r2SCAN gives an O atom (bonded to 2 Ga and 1 Zn; 2.75 Å from the defect) at interstitial H (charge -1; as H on metal; nearest metals Zn at 1.6 Å, In at 1.8 Å, Ga at 2.5 Å, Zn at 3.0 Å and In at 3.2 Å) in a-InGaZnO₄ model prepared by cooling at 270 K/ps (remark: such values missed their lab check; a learned potential made the glass; usually not the lowest form at this charge) an oxygen-17 quadrupolar coupling C_Q of 5.03 MHz and a quadrupolar asymmetry of 0.68.